First-principles data

| Compound | Space group | System | Method | Remark | Surface energy γ [J m⁻²] | experiment |
|---|---|---|---|---|---|---|
| ScInN$_2$ (scandium indium nitride) | No. 12 | (010) face, 6.5 Å film | PET-OMat-S (machine-learned potential) | - | 1.8 | - |
| LaNiBP | P4/nmm | (100) surface, 12.1 Å film | PBEsol | - | 1.2 | - |
| CaSn | Cmcm | (100) surface, 7.2 Å film | PBE | - | 0.8 | - |
| chalcopyrite AgInSe2 | I-42d | (110) surface, 13.1 Å film | PBEsol | doubtful: it includes the strain energy of another functional's geometry | 0.4 | - |
| CaF2-type NiSi$_2$ (110) | - | 3.8 Å film | r2SCAN | doubtful: it includes the strain energy of another functional's geometry | 1.4 | - |
| zinc-blende GaP | F-43m | (110) surface, 3.9 Å film | LDA | doubtful: it includes the strain energy of another functional's geometry | 0.8 | surface energy = 1.9 J/m² (zinc-blende, (110) face) |
| hcp Ru | P63/mmc | (0001) surface, 17.0 Å film | PBE | - | 2.6 | - |
| hcp Lu (0001) | - | 13.7 Å film | MS2 | doubtful: it includes the strain energy of another functional's geometry | 1.3 | - |